Computed values

According to PBEsol ΔSCF on r2SCAN+rVV10 geometries, a surface Al atom (bonded to H and 3 O; 0.3 Å above the adsorbate-free surface's top heavy atom) beside intact adsorbed trisilylamine on bare α-Al<sub>2</sub>O<sub>3</sub> (0001) substrate (coverage 0.73 per nm²) (remark: its lab check passed, but had no case like this; at best metastable, as a reacted form is lower) has a XPS chemical shift of Al 2p3/2 from the substrate component of -0.32 eV.